Calculated properties

| Crystal | Symmetry | System | Functional | Remark | Result |
|---|---|---|---|---|---|
| Dy3Cu2Ga3 | Cmcm | (010) surface | RPBE | on (010), C next to Dy, H to Cu and Dy | dissociative adsorption barrier of gas-phase CH4 (RPBE) 1.217 eV; RPBE transition-state energy for CH4 dissociation 1.22 eV; RPBE dissociative adsorption energy of CH4 (adjacent fragments) 0.70 eV |
| TbNiGe3 | Cmmm | (131) surface | RPBE | on (131), next to Ni | dissociative adsorption barrier of gas-phase CH4 (RPBE) 1.421 eV; RPBE transition-state energy for CH4 dissociation 1.42 eV |
| Sc4Ge3 | I-43d | (100) surface | RPBE | on the second side of (100), C next to Sc, H to Ge and Sc | dissociative adsorption barrier of gas-phase CH4 (RPBE) 0.948 eV; ΔE‡(CH4* dissociation, RPBE) 1.11 eV; RPBE transition-state energy for CH4 dissociation 0.95 eV; RPBE dissociative adsorption energy of CH4 (adjacent fragments) 0.32 eV |
| (0001) rhombohedral Ta5Ni8 surface | R-3m | - | RPBE | on the second side of (0001), C next to Ta, H to Ni and Ta | dissociative adsorption barrier of gas-phase CH4 (RPBE) 0.659 eV; RPBE transition-state energy for CH4 dissociation 0.66 eV |
| (0001) rhombohedral Tb2Ag2Zn15 surface | R-3m | - | RPBE | on the TbZn3 side of (0001), C next to Tb, H to Tb and Zn | dissociative adsorption barrier of gas-phase CH4 (RPBE) 1.455 eV; RPBE transition-state energy for CH4 dissociation 1.45 eV |
| (111) cubic NiCd surface | Fd-3m | - | RPBE | on the Ni side of (111), next to Ni | dissociative adsorption barrier of gas-phase CH4 (RPBE) 0.79 eV; RPBE transition-state energy for CH4 dissociation 0.79 eV |